First-principles data

compound	symmetry	method	lattice energy [kJ/mol]
SeF₄ (selenium tetrafluoride)	P2₁2₁2₁, orthorhombic	r²SCAN+rVV10	71.6
arsenolite (As4O6)	Fd-3m	r²SCAN+rVV10	132.9
C₂F₆ (hexafluoroethane)	C2/m, monoclinic	r²SCAN+rVV10	40.8